PBEsol on r²SCAN+rVV10 geometries gives an unsupported 6-cation-layer ZrO2 (-111) slab cleaved from the monoclinic P21/c phase (adsorbate 2 H2O on each face, 2 Al on Zr site(s) and 1 O vacancy per 44 Å² surface cell, dopants in the outermost cation layer) (remark: the same calculation in r2SCAN+rVV10 missed its lab check; includes a lasting rearrangement of the host) a segregation energy E_seg relative to the slab centre (negative = favourable) of -0.960 eV per Al.
PBEsol on r²SCAN+rVV10 geometries predicts that an unsupported ultrathin film of rutile-phase TiO2 (P42/mnm) consisting of 6 cation planes parallel to (110) (2×1 cell, bare, 2 Al and 1 V_O per 38 Å² cell with Al substituted for Ti, dopants in the outermost cation layer) (remark: the same calculation in r2SCAN+rVV10 missed its lab check) has a segregation energy E_seg relative to the slab centre (negative = favourable) of -0.035 eV per Al.